pyrite-type iridium dioxide, Cd atom occupying an Ir lattice site (Cd_Ir), 12.5% Cd substitution
functional: HISS
mean density of states in a window of roughly ±0.4 eV centred on E_F: 0.315 states/eV per atom

monoclinic La₂NiAg [P2₁/m, no. 11], neutral Ag vacancy (V_Ag), 32 atoms/cell
functional: DFT (r2SCAN)
mean density of states in a window of roughly ±0.4 eV centred on E_F: 0.860 states/eV per atom

monoclinic Ba₆In₂O [P2₁/c, no. 14]
functional: HISS
mean density of states in a window of roughly ±0.4 eV centred on E_F: 0.843 states/eV per atom

L12 TiAl3 [Pm-3m]
functional: hybrid DFT (HSE06)
mean density of states in a window of roughly ±0.4 eV centred on E_F: 0.430 states/eV per atom

tetragonal Ti₂CrRh [P4/mmm, no. 123], neutral Ti antisite on the Rh site (Ti_Rh), 32 atoms/cell
functional: hybrid DFT (HSE06)
mean density of states in a window of roughly ±0.4 eV centred on E_F: 0.624 states/eV per atom

beta′-Mg₉Si₅, Ni atom occupying a Si lattice site (Ni_Si) (site 2 of 3), 1-in-10 replacement
functional: BEEF-vdW
mean density of states in a window of roughly ±0.4 eV centred on E_F: 0.249 states/eV per atom

TiVNi2SiGe3 [C2/m]
functional: DFT (r2SCAN)
mean density of states in a window of roughly ±0.4 eV centred on E_F: 0.591 states/eV per atom

trigonal CoCu [P3m1, no. 156], Ni atom occupying a Cu lattice site (Ni_Cu) (site 4 of 4), 25% Ni substitution
functional: r2SCAN-L
mean density of states in a window of roughly ±0.4 eV centred on E_F: 0.821 states/eV per atom
DOS spin polarization near E_F: -46.51 %
total spin magnetic moment of the cell: 6.694 μ_B
maximum local spin moment: 1.735 μ_B

Ti3VC2N2 [P4/mmm], neutral Ti vacancy (next to 4 C and 2 N), 32-atom cell
functional: BLYP
mean density of states in a window of roughly ±0.4 eV centred on E_F: 0.431 states/eV per atom

tetragonal IrPd₃ [I4/mmm, no. 139], neutral Pd antisite on the Ir site (Pd_Ir), 32 atoms/cell
functional: HISS
mean density of states in a window of roughly ±0.4 eV centred on E_F: 0.737 states/eV per atom

monoclinic Co₃Ni₈ [C2/m, no. 12]
functional: DFT (r2SCAN)
mean density of states in a window of roughly ±0.4 eV centred on E_F: 0.969 states/eV per atom
DOS spin polarization near E_F: -71.87 %
maximum local spin moment: 1.991 μ_B

hexagonal Y₁₀Sn₃As₃ [P-62m, no. 189], neutral O at an interstitial site (Oᵢ), 32 atoms/cell
functional: DFT-PBEsol
mean density of states in a window of roughly ±0.4 eV centred on E_F: 0.690 states/eV per atom

cubic MnFe₂Al [Fm-3m, no. 225], vanadium atom occupying a Mn lattice site, 1-in-8 replacement
functional: DFT-PBEsol
remark: not the ground state
mean density of states in a window of roughly ±0.4 eV centred on E_F: 0.804 states/eV per atom
DOS spin polarization near E_F: 67.52 %
total spin magnetic moment of the cell: 14.14 μ_B
maximum local spin moment: 2.179 μ_B

cubic Pd₄Al [P2₁3, no. 198]
functional: hybrid DFT (HSE06)
mean density of states in a window of roughly ±0.4 eV centred on E_F: 0.351 states/eV per atom

tetragonal Cs₄O₅At [I4, no. 79], neutral O interstitial (Oᵢ), 30 atoms/cell
functional: MS-PBEl
remark: doubtful: the average over energy may be far from the value at the Fermi level itself, and can even change the other way
mean density of states in a window of roughly ±0.4 eV centred on E_F: 0.364 states/eV per atom

monoclinic CaAg₆In₆ [C2/m, no. 12], neutral C at an interstitial site (Cᵢ), 26 atoms/cell
functional: r2SCAN+SOC
mean density of states in a window of roughly ±0.4 eV centred on E_F: 0.306 states/eV per atom